Calculated properties

| compound | space group | system | theory | remark | result |
|---|---|---|---|---|---|
| m-hafnium oxide | - | pair made of interstitial Cu and La at the Hf position (Cu_i–La_Hf), charge +1, spin 1/2, about C1 symmetry, nucleus: O with 1 Cu at 1.91 Å and 3 Hf at 2.13 to 2.20 Å, 1.91 Å from the atom with the most spin | r2SCAN on HSE06 geometries | in a test radical the isotropic part was over 25% off the all-electron value | isotropic ¹⁷O HFCC -37.5 MHz; anisotropic ¹⁷O hyperfine coupling constant b (A∥ = a + 2b) -19.4 MHz |
| MgO (magnesium oxide) | Fm-3m, #225 | pair made of Sc at the Mg position and B at the Mg position (ScMg–BMg), charge +1, spin 1/2, about Cs symmetry, nucleus: O with 1 B at 1.54 Å and 5 Mg at 2.10 to 2.38 Å, 1.54 Å from the atom with the most spin | HSE | - | isotropic ¹⁷O HFCC -66.1 MHz; anisotropic ¹⁷O hyperfine coupling constant b (A∥ = a + 2b) -6.57 MHz; ¹⁷O quadrupole coupling constant -4.27 MHz; quadrupolar asymmetry parameter ηQ 0.04; N↑ − N↓ in the atom's Voronoi cell 0.047 electrons; integrated s spin density inside the atomic PAW sphere 0.007 electrons |
| quartz (silica) | P3_221, #154 | Ir at the Si position (IrSi), charge -1, spin 1, about C2 symmetry, nucleus: O with 1 Si at 1.60 Å and 1 Ir at 1.94 Å, 1.94 Å from the atom with the most spin, mean of 2 alike | r2SCAN on HSE06 geometries | in a test radical the isotropic part was over 25% off the all-electron value | isotropic ¹⁷O HFCC -8.28 MHz; anisotropic ¹⁷O hyperfine coupling constant b (A∥ = a + 2b) -8.00 MHz |
| monoclinic zirconia | - | pair made of N at the O position and La at the Zr position (NO–LaZr), charge +1, spin 1/2, on the O site with 3 Zr at a mean 2.09 Å, about C1 symmetry, nucleus: O with 1 N at 1.38 Å and 3 Zr at 2.29 to 2.33 Å, 1.38 Å from the atom with the most spin | DD-PBE0 on HSE06 geometries | - | isotropic ¹⁷O HFCC -12.2 MHz; anisotropic ¹⁷O hyperfine coupling constant b (A∥ = a + 2b) -23.9 MHz; ¹⁷O quadrupole coupling constant -11.5 MHz; N↑ − N↓ in the atom's Voronoi cell 0.131 electrons |
| α-alumina | R-3c, #167 | interstitial Rh (Rh_i), charge 0, spin 1/2, about C1 symmetry, nucleus: O with 4 Al at 1.91 to 2.06 Å and 1 Rh at 2.26 Å, 2.26 Å from the atom with the most spin | r2SCAN on HSE06 geometries | in a test radical the isotropic part was over 25% off the all-electron value | isotropic ¹⁷O HFCC -62.4 MHz; anisotropic ¹⁷O hyperfine coupling constant b (A∥ = a + 2b) -9.66 MHz |
| HfZrO4 (HZO) | Pc, #7 | pair made of Y at the Zr position and Ti at the Hf position (YZr–TiHf), polar orthorhombic phase, Hf and Zr in alternate (001) planes, charge 0, spin 1/2, about C1 symmetry, nucleus: O with 2 Hf at 2.02 to 2.19 Å and 1 Zr at 2.16 Å, 4.96 Å from the atom with the most spin | PBEsol on HSE06 geometries | a lower, rearranged state exists | isotropic ¹⁷O HFCC -3.31 MHz; anisotropic ¹⁷O hyperfine coupling constant b (A∥ = a + 2b) -6.29 MHz; ¹⁷O quadrupole coupling constant 1.51 MHz; N↑ − N↓ in the atom's Voronoi cell 0.039 electrons |
| zincite (zinc oxide) | - | Ir at the Zn position (IrZn), charge 0, spin 3/2, about C3v symmetry, nucleus: O with 4 Zn at 1.96 to 1.98 Å, 5.02 Å from the atom with the most spin, mean of 6 alike | r2SCAN on HSE06 geometries | in a test radical the isotropic part was over 25% off the all-electron value | isotropic ¹⁷O HFCC -1.57 MHz; anisotropic ¹⁷O hyperfine coupling constant b (A∥ = a + 2b) -0.20 MHz |
| HfSiO4 (hafnium silicate) | I4_1/amd, #141 | pair made of Y at the Hf position and Y at the Hf position (YHf–YHf), charge 0, spin 1, about C2h symmetry, nucleus: O with 1 Si at 1.61 Å, 1 Y at 2.20 Å and 1 Hf at 2.23 Å, 2.91 Å from the atom with the most spin, mean of 4 alike | HSE | - | isotropic ¹⁷O HFCC -2.87 MHz; anisotropic ¹⁷O hyperfine coupling constant b (A∥ = a + 2b) -3.04 MHz; N↑ − N↓ in the atom's Voronoi cell 0.035 electrons; integrated s spin density inside the atomic PAW sphere 0.001 electrons; p-orbital spin population in the atom's PAW sphere 0.033 electrons |
| hexagonal lanthanum oxide | P-3m1, #164 | pair made of Sr at the La position and Al at the La position (SrLa–AlLa), charge 0, spin 1/2, about C1 symmetry, nucleus: O with 5 La at 2.63 to 2.79 Å and 3 O at 2.74 to 2.98 Å, with the most spin | PBEsol on HSE06 geometries | a lower, rearranged state exists | isotropic ¹⁷O HFCC -25.5 MHz; anisotropic ¹⁷O hyperfine coupling constant b (A∥ = a + 2b) -83.5 MHz; ¹⁷O quadrupole coupling constant -9.53 MHz; N↑ − N↓ in the atom's Voronoi cell 0.584 electrons |
| cubic indium oxide | - | pair made of N at the O position and Al at the In position (NO–AlIn), charge 0, spin 1/2, on the In site with 6 O at a mean 2.18 Å, about C1 symmetry, nucleus: O with 4 In at 2.16 to 2.21 Å, 2.86 Å from the atom with the most spin | HSE | - | isotropic ¹⁷O HFCC -9.87 MHz; anisotropic ¹⁷O hyperfine coupling constant b (A∥ = a + 2b) -5.77 MHz; ¹⁷O quadrupole coupling constant 1.04 MHz; quadrupolar asymmetry parameter ηQ 0.20; N↑ − N↓ in the atom's Voronoi cell 0.032 electrons; integrated s spin density inside the atomic PAW sphere 0.001 electrons |
| β-Ga2O3 | C2/m | C on O's site next to Si on Ga's site, charge 0, spin 1/2, on the Ga site with 4 O at a mean 1.84 Å and the O site with 3 Ga at a mean 1.87 Å, about C1 symmetry, nucleus: O with 3 Ga at 1.85 to 1.93 Å, 2.76 Å from the atom with the most spin | PBEsol on HSE06 geometries | - | isotropic ¹⁷O HFCC -26.4 MHz; anisotropic ¹⁷O hyperfine coupling constant b (A∥ = a + 2b) -8.42 MHz; ¹⁷O quadrupole coupling constant 6.24 MHz; N↑ − N↓ in the atom's Voronoi cell 0.058 electrons |
| cubic yttrium oxide | Ia-3, #206 | pair made of an O interstitial and Ge at the Y position (O_i–Ge_Y), charge +2, spin 1/2, on the Y site with 6 O at a mean 2.28 Å, about C1 symmetry, nucleus: O with 4 Y at 2.23 to 2.34 Å, 2.73 Å from the atom with the most spin | DD-PBE0 on HSE06 geometries | - | isotropic ¹⁷O HFCC -11.0 MHz; anisotropic ¹⁷O hyperfine coupling constant b (A∥ = a + 2b) -10.1 MHz; ¹⁷O quadrupole coupling constant 0.80 MHz; N↑ − N↓ in the atom's Voronoi cell 0.056 electrons |